Simulation summary

Q: What does HISS give for an As-vacancy defect near the interface of pseudomorphically strained Al0.25Ga0.75As on GaAs(001) (0.7 Å from interface 1 on the GaAs side, site with 4 Ga neighbors) (remark: one site in one model; the same calculation in HSE06 missed its lab check)?
A: The effective correlation energy U (negative for negative-U behavior), charge state +2 is -0.20 eV, the effective correlation energy U (negative for negative-U behavior), charge state +1 is 0.95 eV and the effective correlation energy U (negative for negative-U behavior), charge state 0 is -0.09 eV.

Task: estimate the r²SCAN with semicore states result for an O atom (bonded to 4 In at 2.11 to 2.53 Å) in amorphous In-Ga-Zn oxide (In:Ga:Zn = 10:1:1) (defect-free, quenched sample 7) (remark: such values missed their lab check; a learned potential made the glass).
Answer: ¹⁷O quadrupolar coupling constant C_Q -1.00 MHz

Task: estimate the RPBE//r²SCAN+rVV10 result for the ligand transfer F* + CCl4 → Cl* + CFCl3, which hands Cl to a top In atom (originally bonded to 6 F) on InF3 (01-12) surface (surface unit cell of 1.17 nm²) (remark: not checked against measurements).
Answer: pre-reaction adsorption energy, negative for a bound state 0.32 eV, overall reaction energy, separated reactants to separated products -0.43 eV and reaction energy with products still adsorbed, relative to the separated reactants 0.33 eV

Task: estimate the DLPNO-CCSD(T)/CBS//B3LYP-D4 plus ωB97M-V/SMD solvation with no outer waters and a literature proton hydration energy result for the proton dissociation step [Pt(C2H7NO)(H2O)2]^2+ <=> [Pt(C2H6NO)(H2O)2]^+ + H^+ in water (ligand, in any protonation state: ethanolamine) (remark: the same calculation in ωB97M-V/SMD missed its lab check; the method's mean absolute error on like measurements is 4.4 log units).
Answer: ionisation constant pKa at 25 °C -0.9

Q: What does r²SCAN+rVV10 give for Ca/Zr co-substituted AlN in the layered hexagonal phase, kept flat, with cation-site fractions of 16.7% and 16.7%, respectively (epitaxially strained to the (0001) plane of the wurtzite phase at -2% biaxial strain, single Al32Ca8Zr8N48 SQS)?
A: The effective coordination number of Al is 3.4, the mean bond length around Al is 1.824 Å, the effective coordination number of Ca is 4.2, the mean bond length around Ca is 2.207 Å, the effective coordination number of Zr is 4.0 and the mean bond length around Zr is 2.045 Å.

Q: What does B2GP-PLYP-D3(BJ)//ωB97X-D3(BJ) give for the gas-phase ion-pair formation e⁻ + Fe(CO)4(PMe3) → Fe(CO)4⁻ + PMe3⁺ + e⁻ (remark: not checked against measurements; the double hybrid and the other functionals disagree; spin-contaminated)?
A: The 0 K thermochemical limit for the reaction is 9.75 eV.

Task: estimate the HSE06 hybrid DFT result for H interstitial close to the Si(001)/HfO2 interface (0.8 Å into the amorphous HfO2 from interface 2, the lower (001) face of Si against HfO2, bonded to 1 O at charge +1, bonded to 2 Hf at charge -1) (remark: one site in one model; one charge is only metastable; its rebonding leaves an atom further out short of a bond; its depth differs with its charge; this method missed its lab check; includes rebonding).
Answer: vertical trap level ET − EV(Si) for charge 0 → -1 0.95 eV, Franck-Condon relaxation energy in charge state -1 after the vertical transition from 0 1.31 eV and ΔQ (0/-1) 26.0 amu^½ Å

Q: What does LAK ΔSCF on r²SCAN geometries give for an O atom (neighbours In at 2.08 Å (which has 6 O), In at 2.12 Å (5 O), In at 2.14 Å (5 O)) in amorphous In-Zn oxide (In:Zn = 2:1) (defect-free, quenched sample 4) (remark: not checked against measurements; a learned potential made the glass)?
A: The O 1s core-level binding energy shift relative to the O average in the defect-free film is -0.63 eV.

Q: What does r²SCAN+rVV10//rev-vdW-DF2 give for N(CH3)3* → CH3N(CH2)CH3* + H* on θ-CuAl2(101) (Al/Cu-terminated) (remark: the same calculation in rev-vdW-DF2 missed its lab check)?
A: The intrinsic activation energy of the surface step, from the adsorbed reactant is 1.48 eV and the transition-state level on the energy profile, with the gas-phase reactant as zero is 0.23 eV.

Task: estimate the RPBE//rev-vdW-DF2 result for the reaction Ir(MeCp)(cod)* → Ir(cod)* + (MeCp)* on Ir(211) precovered with 1.1 (MeCp) per nm² (1.82 nm² cell, cod: 1,5-cyclooctadiene) (remark: an adsorbate's ring lies on the surface, and has nearly left its metal).
Answer: intrinsic activation energy of the surface step, from the adsorbed reactant 0.40 eV

Task: estimate the PBEsol on r²SCAN geometries result for Mo at the Rh position (Mo_{Rh}) in rhodium silicide [Pnma] (Δμi ≤ 0 and vacancy E_f ≥ 0 as the only bounds on the rich limits, no limits from other compounds) (remark: not checked against measurements).
Answer: heat of solution of bulk molybdenum at the Rh-rich limit 1.92 eV and heat of solution of bulk molybdenum at the Si-rich limit 0.15 eV

Q: What does r²SCAN molecular dynamics give for one impact of a neutral 50 eV Ar atom on α-quartz SiO2(0001), 9.7 geminal silanols/nm², after OH → Cl exchange of 9.7 per nm² (target at 0 K, bombarded at normal incidence, line of incidence 1.93 Å from Cl (0.7 Å above the surface) and 0.54 Å from O (1.4 Å deep), depth zero at the highest host atom, negative on the vacuum side) (remark: one trajectory, not a mean)?
A: The r(projectile–nearest atom) at t = 0.8 fs is 3.67 Å, the r(projectile–nearest atom) at t = 5 fs is 3.14 Å, the r(projectile–nearest atom) at t = 9.2 fs is 2.66 Å, the r(projectile–nearest atom) at t = 13.4 fs is 2.28 Å, the r(projectile–nearest atom) at t = 17.6 fs is 2.09 Å and the r(projectile–nearest atom) at t = 22 fs is 2.11 Å.

Q: What does transition-state theory on ωB97M-V//r²SCAN+rVV10 give for the ligand transfer F* + TiCl4 → Cl* + TiFCl3, which hands Cl to a top Sc atom (originally bonded to 6 F) on sixfold-coordinated site on ScF3(100) (surface unit cell of 1.62 nm²) (remark: r2SCAN+rVV10 missed its lab check on barriers; a higher saddle may lie on the way; a lower path may exist; the products lie above the transition state)?
A: The log10 k_ads→TS (s⁻¹) at 150 °C, adsorbed state as reactant is 3.9, the log10 k_ads→TS (s⁻¹) at 250 °C, adsorbed state as reactant is 5.7 and the log10 k_ads→TS (s⁻¹) at 350 °C, adsorbed state as reactant is 6.9.

Task: estimate the optB86b-vdW on r²SCAN geometries result for dissolved Ir in MoSi2 [I4/mmm] (rich limits set by the pure elements or spontaneous vacancies, ignoring other compounds) (remark: not checked against measurements; may not be converged with the cell's size; this route is in doubt).
Answer: activation energy for interstitial diffusion at equilibrium under Mo-rich conditions, referenced to the most stable site 6.01 eV and activation energy for interstitial diffusion at equilibrium under Si-rich conditions, referenced to the most stable site 7.39 eV

Q: What does r²SCAN+rVV10//rev-vdW-DF2 give for the elementary step CoH(PF3)4* → Co(PF3)4* + H* on CoSi(100) (Co/Si termination, P precoverage 5.1 nm⁻²) (1.56 nm² surface supercell) (remark: the same calculation in rev-vdW-DF2 missed its lab check on clean surfaces' barriers; the slab's lower magnetic state isn't used; it binds differently on the clean surface; the clean surface's cell may differ in width; the clean surface's value is doubtful)?
A: The transition-state destabilization relative to the clean surface, both energies referenced to the gas (positive = less stable) is 0.98 eV.

Task: estimate the r2SCAN meta-GGA result for wurtzite-type AlN with magnesium substituted on 37.5% and molybdenum on 12.5% of the cation sites (unstressed, disorder represented by a single Al24Mg18Mo6N48 quasirandom cell) (remark: the same calculation in HSE06 missed its lab check; an electronic state is unsure; a structure has almost no gap, so the k-mesh may be too coarse).
Answer: computed Eg (counting any defect levels) 0.00 eV

Q: What does r²SCAN on HSE06 geometries give for Ta on Hf's site next to Zr on Hf's site in monoclinic HfO2 [P21/c] (charge -1, spin 1, about C1 symmetry, nucleus: O with 3 Hf at 2.12 to 2.24 Å and 1 Ta at 2.20 Å, 2.2 Å from the atom with the most spin)?
A: The ¹⁷O nuclear quadrupole coupling e²Qq/h is -1.08 MHz and the Voronoi spin population of the atom is 0.069 electrons.

Q: What does G0W0 from r²SCAN + r²SCAN relaxation energies give for Ta at the Al position (Ta_{Al}) in ordered AlSb0.125As0.875 [F-43m] (ordered alloy, 16e site, CN = 4 (As), mean bond 2.48 Å) (remark: spin-orbit coupling matters here, and is left out; less sure for a partly filled d or f shell; not converged with the cell's size; not checked against measurements)?
A: The transition level ε(+/2+) measured from the VBM is 0.47 eV.

Task: estimate the LAK with a full core hole on r²SCAN geometries result for an O atom (neighbours Ga at 1.90 Å (which has 5 O), Zn at 1.99 Å (4 O), Zn at 2.01 Å (4 O), Zn at 2.03 Å (4 O)) in amorphous Ga-Zn mixed oxide with a molar Ga-to-Zn ratio of 2:1 (quenched sample no. 6, free of defects, convolved with a 1 eV broadening function, energies calibrated on the observed peak of ZnO) (remark: such values missed their lab check; a learned potential made the glass).
Answer: O K-edge absorption onset at a cross section of 0.25 Mb 532.36 eV, E_centroid (O K-edge XAS, 528–548 eV) 538.88 eV, O K-edge XANES peak energy (peak 1 of 3) 534.2 eV, O K-edge absorption peak energy (2nd of 3 peaks) 537.8 eV and O K-edge XANES peak position (peak 3 of 3) 542.1 eV

Q: What does rev-vdW-DF2//r²SCAN+rVV10 give for SiH3 adsorbed on the clean m-ZrO2(-111) surface (0.75 intact molecules per nm²) (remark: not checked against measurements)?
A: The E_ads (negative for stable adsorption) is -1.63 eV.

Task: estimate the RPBE on r²SCAN+rVV10 geometries result for a w-Al0.67Sc0.33N(0001) capacitor (Mo(110) electrodes, shorted, V = 0) (8 cation planes thick, ordered alloy with zigzag chains of the rarer cation, bcc Mo strained to fit the film, abrupt single-domain model, with Al in place of the metal of the electrode's first plane at its top interface, polarized toward the top interface) (remark: the same calculation in HSE06 missed its lab check; an electrode reconstructed).
Answer: electron Schottky barrier height with polarization pointing away from the interface 0.91 eV, electron Schottky barrier height with polarization pointing toward the interface 1.21 eV, hole injection barrier at the electrode from which the polarization points away 2.10 eV and Schottky barrier for holes ΦBp (P toward the contact) 1.80 eV

Q: What does r²SCAN+rVV10 give for bilayer GaSe (parallel, AbbA BccB → AbbA CaaC sliding) (biaxial strain of +4%, stacking sequence read from the bottom up, capital letters denote anions) (remark: not checked against measurements)?
A: The lattice parameter fixed to that of the isolated monolayer at the same strain is 3.901 Å, the Δ(V_vac,top − V_vac,bottom) is 18.3 mV, the switchable out-of-plane polarization P_2D (half the absolute change in dipole per area) is 0.081 pC/m, the interlayer E_bind is 14.54 meV/Å², the energy barrier to lateral sliding of the layers is 17.70 meV per unit cell and the activation energy per unit area for layer sliding is 1.343 meV/Å².

Task: estimate the r²SCAN-D4//ωB97X-D3(BJ) result for the gas-phase dissociative ionization e⁻ + Co(C2Me2)(CO)2(NO) → Co(C2Me2)(CO)2 + NO⁺ + 2 e⁻ (C2Me2: 2-butyne) (remark: not checked against measurements).
Answer: 0 K thermochemical limit for the reaction 11.28 eV

Task: estimate the HSE06 hybrid DFT result for Au at the Ti position (Au_{Ti}) in rutile (titanium dioxide) (total spin moment of 0 μB in the -1 charge state and 1 μB in the -2 charge state) (remark: depends on the cell's size; the host also self-traps holes; a lower state was found; such barriers missed their lab check, and real ones can be far lower).
Answer: classical hole-capture energy barrier from the crossing of the configuration-coordinate curves, initial charge -2 0.36 eV and Marcus barrier for hole capture in charge state -2 0.38 eV